| formula | case | theory | remark | energy of the vertical 0 → +1 charge transition level measured from the valence band edge of amorphous ZrO2 [eV] | Franck-Condon relaxation energy in charge state +1 after the vertical transition from 0 [eV] | total mass-weighted displacement, +1/0 [amu^½ Å] |
|---|---|---|---|---|---|---|
| a-ZrO2/a-SiO2 interface with a nearby oxygen vacancy | z = 2.7 Å into a-SiO2 (z = 0 at interface 2), bonding neighbors: 2 Si | HSE | one site in one model; a metastable level; not converged with the cell's size; this method missed its lab check; includes rebonding | 0.10 | 2.29 | 21.5 |
| H interstitial near the amorphous ZrO2/amorphous Al2O3 interface | 1.6 Å from interface 2 in a-ZrO2, bonded to 1 O for q = +1 and to 2 Zr for q = -1 | HSE | one site in one model; a metastable level; the H stays a proton, with its electrons on the stack's own atoms; its depth differs with its charge; this method missed its lab check; includes rebonding | 3.29 | 1.55 | 8.2 |